Compound & Symmetry & System & Functional & Remark & Result \\
\hline
AsCo4Ni4P3 & I4mm, no. 107 & at p = 10 GPa & r2SCAN+SOC & - & volume 10.8 A^3/atom \\
Hg3ZnS3Se & P3m1 & - & HSE & - & calculated lowest direct band-gap energy E_dir 0.463 eV \\
CdNZr3 & Pmmm, no. 47 & with the lattice vectors of MgZr3N & r²SCAN & - & mean density of states in a window of roughly ±0.2 eV centred on E_F 0.578 states/eV per atom; direction-averaged Drude plasma frequency 3.268 eV; orientationally averaged ρλ figure of merit 19.32 10⁻¹⁶ Ω m² \\
δ-Al3Ni2 & - & under uniaxial strain of -2% in the [11-20] direction & optB88-vdW & - & mean density of states in a window of roughly ±0.2 eV centred on E_F 0.258 states/eV per atom \\
Hf2PdPt & P4/mmm, no. 123 & - & r2SCAN+rVV10 & - & volume 17.9 A^3/atom \\
Ca2Cl3I & Cm, no. 8 & - & rVV10 & doubtful & harmonic mean of the directional hole effective masses 1.032 mₑ \\
FMgO4PSr & C2/c, no. 15 & - & HSE & without LO-TO splitting & ω_max(Γ) 1066 cm-1 \\
Ti5NbCN5 & P3m1 & - & r2SCAN+D3(BJ)-ATM & - & mean density of states in a window of roughly ±0.4 eV centred on E_F 0.380 states/eV per atom \\
NTaZr3 & Pm-3m, no. 221 & with the lattice vectors of Ti3TaN & GGA-PBEsol & - & mean density of states in a window of roughly ±0.2 eV centred on E_F 0.486 states/eV per atom; direction-averaged Drude plasma frequency 5.803 eV; orientationally averaged ρλ figure of merit 9.219 10⁻¹⁶ Ω m² \\
AsAuLi2 & P6_3/mmc, no. 194 & - & vdW-DF3-opt1 & - & volume 16.8 A^3/atom \\
C3MoZr2 & P3m1, no. 156 & - & HSE & - & heat of formation -0.03 eV per atom \\
Cd4MgSe5 & I-4m2, no. 119 & with the lattice vectors of Cd4MgS5 & r²SCAN & - & mean nearest-neighbour (NN) spacing 2.517 Å; average Se-site bond length (4 nearest neighbors) 2.527 Å \\